1. YPtSi3 (Cmmm): DFT (r2SCAN) total magnetic moment per atom 0.00 μ_B/atom